DFT results

hybrid DFT (HSE06) gives ordered Hg0.75Zn0.25S in Cm a calculated band gap of 0.88 eV.
DFT-PBEsol predicts that Cr1 Cu2 Pd9 in P4/mmm (remark: not the ground state) has a lattice parameter a of 3.824 Å and a unit cell dimension c of 11.43 Å.
hybrid DFT (HSE06) gives Cu6Al in R-3m a calculated band gap of 0.00 eV.
hybrid DFT (HSE06) predicts that the (1 0 0) face of Al1 B1 Cu2 Se4 in I-4 (13.4 Å thick) has a nearest-neighbor distance averaged over all atoms of 2.170 Å, a separation of the film's two opposite outermost atomic planes of 14.18 Å and a minimum nearest-neighbour distance of 1.868 Å.
TASK predicts that Cu1 Rb5 Sb2 in R-3m (remark: doubtful) has a directional harmonic mean hole mass ⟨1/m_h*⟩⁻¹ of 1.860 m0.
DFT (r2SCAN) gives a Zn_Cu center in CFTS (Cu2FeSnS4) in I-42m (on 1 of 8 sublattice sites) (remark: not the ground state) an energy of substitution of -0.22 eV.
DFT-PBEsol gives the (0 1 0) face of Pd1 Zn5 in Cmmm (17.3 Å thick) a specific surface energy of 1.31 J m-2.
DFT (r2SCAN) predicts that the (0 0 1) face of cadmium oxide (CdO) in Fm-3m (7.1 Å thick) has an absorbed-to-incident intensity ratio I_abs/I_0 at 589 nm (free-standing film) of 2.674 % and an absorbed-to-incident intensity ratio I_abs/I_0 at 193 nm (free-standing film) of 13.67 %.